MACE-MPA-0+D3(BJ) (machine-learned potential) gives KBH₈O₇ (space group P-1) (remark: without LO-TO splitting) a highest optical phonon frequency at Γ of 3605 cm^-1.